Computed values

Crystal & Space group & Case & Functional & Result \\
\hline
Y$_2$AgSn & #38 & 119Sn Mössbauer spectrum & r2SCAN & isomer shift against CaSnO3 or SnO2 (Sn) 1.76 mm/s; quadrupole splitting (Sn) 0.40 mm/s; field gradient Vzz (Sn) -4.77 ×10²¹ V/m²; field gradient's asymmetry (Sn) 0.07 \\
RbSn2(AsO4)3 & R-3c & 119Sn Mössbauer spectrum & r2SCAN & isomer shift against CaSnO3 or SnO2 (Sn) -0.22 mm/s; quadrupole splitting (Sn) 0.11 mm/s; field gradient Vzz (Sn) -1.35 ×10²¹ V/m²; field gradient's asymmetry (Sn) 0.00 \\
Ir2SnP & P21/c & 119Sn Mössbauer spectrum & r2SCAN & isomer shift against CaSnO3 or SnO2 (Sn) 1.61 mm/s; quadrupole splitting (Sn) -1.33 mm/s; field gradient Vzz (Sn) 15.9 ×10²¹ V/m²; field gradient's asymmetry (Sn) 0.15 \\
BaSnGe & #194 & 119Sn Mössbauer spectrum & r2SCAN & isomer shift against CaSnO3 or SnO2 (Sn) 2.11 mm/s; quadrupole splitting (Sn) 0.95 mm/s; field gradient Vzz (Sn) -11.5 ×10²¹ V/m²; field gradient's asymmetry (Sn) 0.00 \\
Ni$_2$AuSn$_2$Sb$_2$ & #166 & 119Sn Mössbauer spectrum & r2SCAN & isomer shift against CaSnO3 or SnO2 (Sn) 2.25 mm/s; quadrupole splitting (Sn) -0.58 mm/s; field gradient Vzz (Sn) 6.94 ×10²¹ V/m²; field gradient's asymmetry (Sn) 0.00 \\
Mg$_8$In$_5$Sn & #82 & 119Sn Mössbauer spectrum & r2SCAN & isomer shift against CaSnO3 or SnO2 (Sn) 2.35 mm/s; quadrupole splitting (Sn) -1.61 mm/s; field gradient Vzz (Sn) 19.4 ×10²¹ V/m²; field gradient's asymmetry (Sn) 0.00 \\
Mg$_5$In$_4$Sn$_2$ & #55 & 119Sn Mössbauer spectrum & r2SCAN & isomer shift against CaSnO3 or SnO2 (Sn) 2.29 mm/s; quadrupole splitting (Sn) 0.91 mm/s; field gradient Vzz (Sn) -10.9 ×10²¹ V/m²; field gradient's asymmetry (Sn) 0.23 \\
Ti$_2$AlSn & #119 & 119Sn Mössbauer spectrum & r2SCAN & isomer shift against CaSnO3 or SnO2 (Sn) 1.64 mm/s; quadrupole splitting (Sn) -1.26 mm/s; field gradient Vzz (Sn) 15.2 ×10²¹ V/m²; field gradient's asymmetry (Sn) 0.00 \\
Ba$_4$InSn & #15 & 119Sn Mössbauer spectrum & r2SCAN & isomer shift against CaSnO3 or SnO2 (Sn) 1.97 mm/s; quadrupole splitting (Sn) -1.09 mm/s; field gradient Vzz (Sn) 13.1 ×10²¹ V/m²; field gradient's asymmetry (Sn) 0.24 \\
Rh$_2$ZnSn$_2$ & #127 & 119Sn Mössbauer spectrum & r2SCAN & isomer shift against CaSnO3 or SnO2 (Sn) 1.55 mm/s; quadrupole splitting (Sn) -0.97 mm/s; field gradient Vzz (Sn) 11.5 ×10²¹ V/m²; field gradient's asymmetry (Sn) 0.26 \\
KPdSn & #12 & 119Sn Mössbauer spectrum & r2SCAN & isomer shift against CaSnO3 or SnO2 (Sn) 2.00 mm/s; quadrupole splitting (Sn) -0.50 mm/s; field gradient Vzz (Sn) 5.93 ×10²¹ V/m²; field gradient's asymmetry (Sn) 0.40 \\
Na$_5$SnP$_3$ & #14 & 119Sn Mössbauer spectrum & r2SCAN & isomer shift against CaSnO3 or SnO2 (Sn) 1.54 mm/s; quadrupole splitting (Sn) 0.66 mm/s; field gradient Vzz (Sn) -7.26 ×10²¹ V/m²; field gradient's asymmetry (Sn) 0.77 \\
Rh$_4$SnAs$_3$ & #6 & 119Sn Mössbauer spectrum & r2SCAN & isomer shift against CaSnO3 or SnO2 (Sn) 1.73 mm/s; quadrupole splitting (Sn) 1.05 mm/s; field gradient Vzz (Sn) -11.5 ×10²¹ V/m²; field gradient's asymmetry (Sn) 0.79 \\
MgNiIrSn & #216 & 119Sn Mössbauer spectrum & r2SCAN & isomer shift against CaSnO3 or SnO2 (Sn) 1.13 mm/s; quadrupole splitting (Sn) 0.00 mm/s \\
Sc$_4$In$_3$Sn & #25 & 119Sn Mössbauer spectrum & r2SCAN & isomer shift against CaSnO3 or SnO2 (Sn) 1.84 mm/s; quadrupole splitting (Sn) 0.68 mm/s; field gradient Vzz (Sn) -8.12 ×10²¹ V/m²; field gradient's asymmetry (Sn) 0.23 \\
pyrochlore samarium stannate & - & 119Sn Mössbauer spectrum & r2SCAN & isomer shift against CaSnO3 or SnO2 (Sn) 0.12 mm/s; quadrupole splitting (Sn) -0.66 mm/s; field gradient Vzz (Sn) 7.92 ×10²¹ V/m²; field gradient's asymmetry (Sn) 0.00 \\